Calculated properties

Formula	Space group	Theory	Result
trigonal MoRuIrO6	P3m1	PBEsol+DMFT	largest lasting moment of a d shell in the paramagnet 1.807 μB; largest instantaneous moment of a d shell 2.155 μB
K2SiAs2	Ibam	PBEsol	transverse speed of sound in a polycrystal 1.953 km/s; elastic Debye temperature 210.9 K